Calculated properties

Compound & Space group & Case & Functional & Result \\
\hline
hafnium osmium silicide HfOsSi & P-62m & uniaxially strained by +1.2% along [11-20] & DFT (r2SCAN) & volume 15.7 Å³ per atom \\
CsRbCl2 & P-3m1 & +3% biaxial strain in the (0001) plane & DFT-PBEsol & calculated smallest direct gap 4.825 eV \\
strontium magnesium titanium oxide SrMgTi2O6 & P4mm & - & DFT-PBEsol & formation energy -3.05 eV per atom \\
Sn2SeTe & P4mm & - & rev-vdW-DF2 & density 6.748 g/cm³; mean distance to the nearest neighbour 3.056 Å; lattice constant a 4.254 Å; lattice constant c 6.037 Å; mean distance from the Sn site to its 8 nearest neighbours 3.199 Å \\